O_i point defect near the interface of a-ZrO2 on a-Al2O3, 4.9 Å deep in a-Al2O3 from interface 1, 2 Al + 1 O bonded in charge state +2, 4 Al bonded in charge state -2, EF = VBM of amorphous ZrO2, O2-molecule chemical potential / HSE06 (remark: one site in one model; not converged with the cell's size; not checked against measurements) / formation energy (charge +2) -0.25 eV
CH3C(CH3)NCHCH(ads) on NiAl(100) with Al termination / r2SCAN+rVV10//rev-vdW-DF2 (remark: the same calculation in rev-vdW-DF2 missed its lab check) / formation energy (against CH4(g), NH3(g) and H2(g)) 3.85 eV
SiClI(ads) on Mo5Si3(110) with Si termination / optB88-vdW//rev-vdW-DF2 (remark: the same calculation in rev-vdW-DF2 missed its lab check) / formation energy (against HCl(g), SiH4(g), HI(g) and H2(g)) -2.86 eV
CHC(C)NH2 on the mixed cobalt/silicon-terminated CoSi2 (110) surface / r2SCAN+rVV10//rev-vdW-DF2 (remark: the same calculation in rev-vdW-DF2 missed its lab check) / formation energy (against CH4(g), NH3(g) and H2(g)) 4.17 eV
oxygen vacancy near the interface between amorphous Al2O3 and ZnO(11-20), 2.3 Å inside amorphous Al2O3 from interface 2, site coordinated by 3 Al, Fermi level at the valence band maximum of ZnO, relative to O2 molecules / HISS (remark: one site in one model; not converged with the cell's size; not checked against measurements) / formation energy (charge +1) 2.82 eV / formation energy (charge 0) 6.11 eV
interstitial carbon near the 4H-SiC(0001)/Al2O3 interface, 4.4 Å into the amorphous Al2O3 from interface 2, the C face, (000-1), of 4H-SiC against Al2O3, bonded to 1 Al + 2 O at charge +2, bonded to 3 Al + 1 O at charge -2, Fermi level at the VBM of 4H-SiC, against graphite / HSE06 (remark: one site in one model; includes a wider rearrangement of the stack; not converged with the cell's size; not checked against measurements) / formation energy (charge +1) 3.31 eV
H_i in the interfacial region of HfO2 on Ge(001), 7.0 Å into the Ge from interface 1, the upper (001) face of Ge against HfO2, bonded to 2 Ge at charge +1, bonded to 1 Ge at charge -1, Fermi level at the VBM of Ge, against H2 molecules / r2SCAN (remark: one site in one model; not checked against measurements) / formation energy (charge +1) 1.39 eV / formation energy (charge 0) 1.65 eV / formation energy (charge -1) 1.72 eV
Al(N(CH3)3) adsorbed on Rh(111) precovered with 9.9 AlCl per nm², supercell area of 1.01 nm² / optB88-vdW//rev-vdW-DF2 (remark: the same calculation in rev-vdW-DF2 missed its lab check on clean surfaces; the surface itself rearranges; the layer rearranges into a higher form than its reference, and a lower one may exist; an adsorbed state may be short-lived) / formation energy (against Al(s), CH4(g), NH3(g) and H2(g)) 1.74 eV / change in adsorption energy from the clean surface (positive if weaker) 1.98 eV
CCHC/Ir(100) / r2SCAN+rVV10//rev-vdW-DF2 (remark: the same calculation in rev-vdW-DF2 missed its lab check) / formation energy (against CH4(g) and H2(g)) 4.09 eV
oxygen interstitial (O_i) in amorphous Ga-Zn oxide with Ga:Zn = 1:1, averaged over sites, EF = CBM, ½O2 reference / HISS (remark: a learned potential made the glass; not checked against measurements, and a related check on crystals missed) / formation energy (charge 0) 0.93 eV / formation energy (charge -2) -2.73 eV
Cl_i in a-In-Ga-Zn-O (In:Ga:Zn = 5:1:6), at a site where it relaxes in charge state -1 to a chloride ion with Cl–Zn bond lengths of 2.34, 2.43 and 2.51 Å, Fermi level at the CBM, relative to ½Cl2 / r2SCAN (remark: a learned potential made the glass; not checked against measurements; one site in one model; includes a lasting rearrangement of the glass) / formation energy (charge -1) -1.08 eV
atomic H on Si-terminated Mo3Si(110) with 17.7 Si per nm² preadsorbed, supercell area of 1.35 nm² / r2SCAN+rVV10//rev-vdW-DF2 (remark: the same calculation in rev-vdW-DF2 missed its lab check on clean surfaces; the surface itself rearranges; the layer rearranges into a lower form than its reference; the search may have missed a lower arrangement of the layer) / formation energy (against H2(g)) -0.50 eV / change in adsorption energy from the clean surface (positive if weaker) -0.35 eV